CsLi2BS3 in Pnma; r2SCAN+rVV10, harmonic; lowest phonon frequency at zone-boundary points that double the primitive cell (dispersion-corrected r2SCAN, negative if imaginary): 30.0 cm^-1; r2SCAN frequency of the highest-lying Γ phonon before the LO-TO correction: 877 cm^-1; r2SCAN frequency of the lowest optical mode at Γ (negative values denote imaginary frequencies): 35 cm^-1; mode-averaged phonon frequency ω_avg from the r2SCAN meta-GGA: 294 cm^-1; zero-point energy (r2SCAN): 54.7 meV/atom; upper bound of the lowest-frequency phonon gap divided by its lower bound (r²SCAN including dispersion interactions, 1 without a gap): 1.38